Formula & Symmetry & Case & Method & Remark & Quadrupole coupling eQVzz/h of ⁴⁵Sc [MHz] \\
\hline
MgO & Fm-3m & Sc on Mg's site next to a vacancy of Mg, charge +1, spin 1, about C2v symmetry, nucleus: Sc with 6 O at 2.04 to 2.18 Å, part of the defect, 4.6 Å from the atom with the most spin & DD-PBE0 on HSE06 geometries & not checked against measurements; HSE06, which gave the structure, may spread the hole too far & 7.51 \\
monoclinic HfO2 & P21/c & F on O's site next to Sc on Hf's site, charge +1, spin 1/2, on the O site with 3 Hf at a mean 2.08 Å, about C1 symmetry, nucleus: Sc with 6 O at 2.09 to 2.21 Å and 1 F at 2.19 Å, part of the defect, 2.16 Å from the atom with the most spin & PBEsol on HSE06 geometries & not checked against measurements & -17.4 \\